DFT results

Q: What does transition-state theory on r²SCAN+rVV10 (no better than guessing on published processes) give for the initial uptake of (diisopropylamino)silane with no inhibitor on clean Ru(0001) compared with amorphous SiO$_{2}$ with an OH density of 4.1 nm⁻² (precursor partial pressure 10 Pa) (remark: this method missed its lab check on sticking probabilities; first steps on ideal surfaces, not a film's selectivity; one patch of a glass that a learned potential made; the reference surface relaxed to a lower form; the slab has a lower form; this approach missed its lab check on selectivity; uptake on Ru(0001) may be too high)?
A: The log10 of the uptake rate on Ru(0001) over that on SiO2 (150 °C) is 0.0, the log10 of the uptake rate on Ru(0001) over that on SiO2 (250 °C) is 0.4 and the log10 of the uptake rate on Ru(0001) over that on SiO2 (350 °C) is 1.2.